First-principles data

At the r2SCAN+rVV10 level, a freestanding sheet of Sn2SSe (Pmc21, #26) (1 layer) shows a mean distance to the nearest neighbour of 2.631 Å, a height between the outermost atoms of 2.944 Å, a lattice constant a of 4.064 Å and a lattice constant b of 4.452 Å.

At the DFT-r2SCAN level, the (110) surface of Ti4NbRu5 (P4/mmm, #123) (6.5 Å film) shows a mean distance to the nearest neighbour of 2.608 Å, a distance between the film's outermost nuclei of 4.604 Å and a shortest distance between two atoms of 2.540 Å.